Calculated properties

formula & case & functional & remark & log₁₀(k/s⁻¹) at 200 °C & log₁₀(k/s⁻¹) at 300 °C & log₁₀(k/s⁻¹) at 400 °C \\
\hline
near-surface O out-diffusion in Ru(10$\bar{1}$1) & 10 O adatoms per cell (15.1 per nm²), the least tightly bound one going from its lowest-energy absorbed state 2.15–4.3 Å deep to the lowest-energy one up to 2.15 Å deep, the rest staying on the surface & r²SCAN+rVV10 + harmonic transition-state theory on rescaled rev-vdW-DF2 geometries and vibrations & not checked against measurements & 2.7 & 4.5 & 5.8 \\
inward migration of atomic nitrogen at the (111) surface of molybdenum & weakest-bound N_ads of 3 per cell (5.8 atoms nm⁻²), starting in the first 2.15 Å below the surface and ending 2.15–4.3 Å below it, both at minimum-energy sites, coadsorbates staying on the surface & BEEF-vdW + harmonic transition-state theory on rescaled rev-vdW-DF2 geometries and vibrations & not checked against measurements & -2.7 & 0.0 & 2.0 \\